With r2SCAN meta-GGA, we obtain for the (111) surface of Mn2Pd2B (P4/mmm) a surface energy of 0.9 J/m².
Calculations on a (001)-oriented surface of scandium orthoaluminate perovskite (Pnma) with r2SCAN meta-GGA yield a surface energy of 0.8 J/m².